First-principles data

Ti(cyclo[CCHCHCHCH])(N(CH3)2)3 adsorbed on Al-terminated Al3Ti(110)
functional: optB88-vdW//rev-vdW-DF2
remark: the same calculation in rev-vdW-DF2 missed its lab check
formation energy (against Ti(s), CH4(g), NH3(g) and H2(g)): 7.98 eV

Ir(cyclo-CCHCHCHCH)(CH2CHCHCH2) adsorbed on the Ir(111) surface
functional: RPBE//rev-vdW-DF2
remark: the same calculation in rev-vdW-DF2 missed its lab check
formation energy (against Ir(s), CH4(g) and H2(g)): 11.21 eV

single O2 molecule in an interstitial position in amorphous InGaZnO4, vs. gas-phase O2, Fermi level set to the CB edge, site by a void, relaxed structure for q = 0: triplet O2, zero metal coordination on each O
functional: DFT (r2SCAN)
remark: a learned potential made the glass; not checked against measurements, and a related check on crystals missed; without dispersion; one site in one model; includes a lasting rearrangement of the glass
formation energy (charge 0): 0.80 eV

CH3CC on Ru(0001)
functional: rev-vdW-DF2
remark: this method missed its lab check
formation energy (against CH4(g) and H2(g)): 2.23 eV

NH2NH adsorbed on the (110) face of molybdenum already covered with 2.3 cyclopentadienyl ligands per square nanometer, 1.75 nm² of surface per periodic cell
functional: rev-vdW-DF2
remark: this method missed its lab check on clean surfaces
formation energy (against NH3(g) and H2(g)): -0.12 eV

CH3CCCCH3 on Co/Si-terminated CoSi2(110)
functional: r²SCAN+rVV10//rev-vdW-DF2
remark: the same calculation in rev-vdW-DF2 missed its lab check
formation energy (against CH4(g) and H2(g)): 5.41 eV

Mo(HCl)(NH)Cl3 adsorbed on Mo/N-terminated β-Mo2N(001)
functional: r²SCAN+rVV10//rev-vdW-DF2
remark: the same calculation in rev-vdW-DF2 missed its lab check
formation energy (against Mo(s), HCl(g), NH3(g) and H2(g)): -6.39 eV

interstitial F in amorphous In-Ga-Zn-O with an In:Ga:Zn atomic ratio of 4:2:3, site occupied as fluoride at defect charge -1, F lying 2.25 and 2.28 Å from two In cations and 2.29 Å from one Zn, electron chemical potential at the CBM, ½F2 reference state
functional: HISS
remark: a learned potential made the glass; not checked against measurements; one site in one model
formation energy (charge -1): -3.51 eV